DFT results

triclinic F7O5V4 (P1)
functional: HSE06 hybrid DFT
maximum magnitude of the atomic-sphere moment μ(V): 0.74 Bohr magnetons
maximum magnitude of the atomic-sphere moment μ(O): 0.12 Bohr magnetons